First-principles data

Crystal & Symmetry & Theory & R(450 nm) [%] & R(550 nm) [%] & R(633 nm) [%] & R(650 nm) [%] \\
\hline
orthorhombic GaAuTe2 & Ibam & r2SCAN+rVV10 & 41 & 38 & 37 & 37 \\
orthorhombic V2TaB & Cmcm & r2SCAN & 51 & 52 & 54 & 54 \\
Hf2ZrIr2In3 & Amm2 & r2SCAN & 53 & 58 & 57 & 57 \\
YScBiTe & R3m & r2SCAN+rVV10 & 36 & 35 & 40 & 40 \\
orthorhombic TiNiS2 & Pnma & r2SCAN & 43 & 43 & 46 & 46 \\
monoclinic In7Pd4Ca3 & C2/m & r2SCAN & 61 & 69 & 71 & 71 \\
tetragonal SnGa2In & P4/mmm & r2SCAN & 89 & 88 & 88 & 89 \\
Na2HfSnSe4 & P2/m & r2SCAN+rVV10 & 24 & 37 & 38 & 38 \\
orthorhombic Ni5Mg7Y & Imm2 & r2SCAN & 55 & 53 & 60 & 61 \\
tetragonal AuFe2MnN & P4/mmm & r2SCAN & 43 & 48 & 49 & 49 \\
triclinic Ag2PSe5 & P1 & r2SCAN+rVV10 & 36 & 33 & 28 & 28 \\
YVFe4 & F-43m & r2SCAN & 56 & 62 & 65 & 64 \\
tetragonal GaInAu2Y & P4/nmm & r2SCAN & 47 & 49 & 53 & 55 \\
hexagonal InAg3 & P63/mmc & r2SCAN & 69 & 67 & 72 & 75 \\
tetragonal AlGa3In4Ba2 & P-4m2 & r2SCAN & 66 & 60 & 58 & 58 \\
tetragonal GaPd2YSi & P4/nmm & r2SCAN & 41 & 55 & 61 & 62 \\